Formula & Space group & Functional & r2SCAN electronic dielectric constant \\
\hline
Au2SiTeS2 & Fmmm & r²SCAN & 5.58 \\